{"compound": "C₈H₁₄CuN₄O₈", "space_group": "P2₁/c", "method": "r2SCAN+rVV10", "magnetic moment on the copper atom [μB]": 0.70}